First-principles data

| Compound | Symmetry | Theory | Result |
|---|---|---|---|
| Ba3GaGe3 (barium gallium germanide) | Imm2, no. 44 | DFT-r2SCAN | imaginary dielectric function ε2 (interband only) at 3 eV 14; imaginary dielectric function ε2 (interband only) at 5 eV 6.9 |
| La2Zn3Si6 (lanthanum zinc silicide) | Cmcm, no. 63 | DFT-r2SCAN | shear modulus μ 58.4 GPa; Young's modulus E 142 GPa; Poisson ratio (ν) 0.22; theoretical density 5.03 g/cm³; B 83.0 GPa; universal elastic anisotropy (AU) 0.16 |